LDA predicts that ScIn3GaN5 (space group No. 160) (remark: doubtful: it includes the strain energy of another functional's geometry) has a heat of formation of -0.62 eV atom⁻¹. PBEsol predicts that Cs2AgTlCl5F (space group No. 107) has a heat of formation of -1.41 eV atom⁻¹. WC gives KGaSe2 (space group No. 15) a heat of formation of -0.91 eV atom⁻¹. rev-vdW-DF2 predicts that In3Al4P4As3 (space group No. 160) (remark: doubtful: it includes the strain energy of another functional's geometry) has a heat of formation of -0.38 eV atom⁻¹. PBEsol predicts that K2ScTlI6 (space group No. 146) has a heat of formation of -1.38 eV atom⁻¹. MACE-MPA-0+D3(BJ) (machine-learned potential) gives Lu2InBiO6 (space group No. 146) a heat of formation of -2.74 eV atom⁻¹. PBEsol predicts that AgHg2BTe4 (space group No. 82) has a heat of formation of 0.04 eV atom⁻¹. SevenNet-l3i5 (machine-learned potential) predicts that TaAu (space group No. 123) has a heat of formation of -0.01 eV atom⁻¹. optB86b-vdW gives Zn3CdS2Se2 (space group Cm) (remark: doubtful: it includes the strain energy of another functional's geometry) a heat of formation of -0.73 eV atom⁻¹. HSE06 predicts that CoPd2Ni (space group No. 123) (remark: doubtful: it relaxed to a cell whose proportions differ from the given one's by over 8%) has a heat of formation of -0.28 eV atom⁻¹. MACE-MPA-0 (machine-learned potential) gives Sr2SnO4 (space group P21/m) a heat of formation of -2.38 eV atom⁻¹. PBEsol predicts that NaBrF2 (space group No. 194) has a heat of formation of -1.74 eV atom⁻¹.